Simulation summary

r²SCAN+rVV10//rev-vdW-DF2 predicts that cyclo[CH(SiCl)CHCHCHCH]* → cyclo[CH(Si)CHCHCHCH]* + Cl* on the Sc/Si-terminated ScSi(010) surface (axes c < a < b) (remark: the same calculation in rev-vdW-DF2 missed its lab check) has an activation barrier from the adsorbed reactant of 0.02 eV.
rev-vdW-DF2 gives SiH3* on Co–Si-terminated CoSi(100) with 1.9 preadsorbed Cp groups per nm² (lateral cell area: 1.56 nm²) a net Bader charge on the adsorbate of 0.03 e, a work function change on adsorption of 0.03 eV and a highest harmonic wavenumber of the adsorbate of 2059 cm-1.
r²SCAN+rVV10 gives TiO2 (anatase, 16 f.u.) with Ti partially replaced by 1 Zn and 1 W (lowest-energy ordering found, stress-free Pmm2 structure) (remark: not checked against measurements) a largest displacement of O from its ideal site of 0.19 Å.
r²SCAN+rVV10 predicts that one Br atom on free-standing graphene with a divacancy whose 4 rim atoms each carry one H (remark: the atom probably desorbs more easily than it passes) has a zero-point correction to the barrier to pass through the sheet from where it lands of 0.01 eV.
RPBE//r²SCAN+rVV10 predicts that the reaction O-Ge(OEt)3* + Te(SiMe3)2 → O-Ge(OEt)2(Te(SiMe3))* + SiMe3(OEt) (ligand swap with a co-reactant; following O-H* + Ge(OEt)4 → O-Ge(OEt)3* + EtOH; the grafted Ge is bonded to one O of the surface) on α-cristobalite SiO2(101) with 4.9 single silanols per nm² (1.63 nm² cell) (remark: not checked against measurements) has an adsorption energy before reaction (negative if bound) of 0.54 eV, a reaction energy (from the separated reactants to the separated products) of -0.71 eV, a reaction energy (from the separated reactants to the separated products, at the best site found) of -0.76 eV, a reaction energy (from the separated reactants to the adsorbed products, before desorption) of -0.16 eV and a desorption energy of the gaseous product of -0.55 eV.
r²SCAN predicts that a Ga atom (bonded to 4 O at 1.81 to 1.90 Å) in amorphous In-Ga-Zn oxide (In:Ga:Zn = 1:1:2) (defect-free, quenched sample 8) (remark: such values missed their lab check; a learned potential made the glass) has a quadrupole coupling C_Q of ⁷¹Ga of -19.1 MHz and a field-gradient asymmetry η of 0.89.
r²SCAN+rVV10 predicts that a surface Ge atom (bonded to 3 Ge, and to I of the adsorbate; 0.5 Å below the adsorbate-free surface's top heavy atom) beside reacted HI (split into I (on Ge) and H (on Ge)) on bare Ge(100) in the p(2×2) buckled-dimer reconstruction (surface coverage 0.78 nm⁻²) (remark: other products may be lower) has a shortest bond length Ge-Ge of 2.46 Å, a longest bond length Ge-Ge of 2.51 Å and a bond length Ge-I (to the adsorbate) of 2.56 Å.
r²SCAN predicts that the 11 non-hydroxyl O atoms (those within 4 Å of the defect) at interstitial H (charge +1; as a hydroxyl; nearest metals In at 2.5 Å, Zn at 2.6 Å, In at 2.6 Å, Zn at 2.7 Å and Zn at 2.8 Å) in amorphous In-Ga-Zn-O (In:Ga:Zn = 2:1:3) (remark: not checked against measurements; a learned potential made the glass; without the cell's charged background, about 0.2 eV higher per unit of positive charge) has a mean initial-state O 1s binding-energy shift (relative to the same atoms without the defect) of 0.12 eV.